DFT results

According to r2SCAN meta-GGA, Sr2InN (space group Cmcm) has a ρ of 4.83 g/cc, an E_compound − E_competing phases of 18 meV/atom, an atomization energy per atom of 3.34 eV per atom and a DOS at EF of 0.36 per eV per atom.
At the r²SCAN+U level, KBaNiF7 (space group P21) shows a ρ of 3.54 g/cc and an E_compound − E_competing phases of 113 meV/atom.
According to r2SCAN meta-GGA, CsLiWO4 (cesium lithium tungstate) (space group C2221) has a ρ of 4.39 g/cc, an E_compound − E_competing phases of -22 meV/atom and an atomization energy per atom of 5.51 eV per atom.
At the DFT (PBEsol) level, ScRhIrSi2 (space group P4/nmm) shows a ρ of 8.59 g/cc and a DOS at EF of 0.39 per eV per atom.
According to r2SCAN meta-GGA, ScPS (space group Pnma) has a ρ of 3.55 g/cc, an atomization energy per atom of 5.03 eV per atom and a DOS at EF of 0.01 per eV per atom.
According to r2SCAN meta-GGA, RhOF (space group P213) has a ρ of 7.44 g/cc and an atomization energy per atom of 4.29 eV per atom.
According to r2SCAN meta-GGA, TiIr2Be2 (space group I4/mmm) has a ρ of 12.08 g/cc, an E_compound − E_competing phases of 173 meV/atom, an atomization energy per atom of 5.93 eV per atom and a DOS at EF of 0.07 per eV per atom.
According to rev-vdW-DF2, RbNaTl2OBr2 (space group Imm2) has a ρ of 5.05 g/cc.
According to r2SCAN meta-GGA, CdSO4 (cadmium sulfate) (space group I41/amd) has a ρ of 4.77 g/cc, an E_compound − E_competing phases of 39 meV/atom and an atomization energy per atom of 4.06 eV per atom. When CdSO4 (Pmn21) is measured, the density is 4.691 g/cm³ (given as specific gravity).
According to r²SCAN+rVV10, LaNiSnH (space group Pnma) has a ρ of 7.60 g/cc, an E_compound − E_competing phases of 1 meV/atom, an atomization energy per atom of 4.40 eV per atom and a DOS at EF of 0.41 per eV per atom.
According to r2SCAN meta-GGA, LiAlSnO4 (space group Imma) has a ρ of 4.98 g/cc and an atomization energy per atom of 5.22 eV per atom.
According to DFT (PBEsol), TiNb4Sn2Si (space group I4/mcm) has a ρ of 8.14 g/cc and a DOS at EF of 0.52 per eV per atom.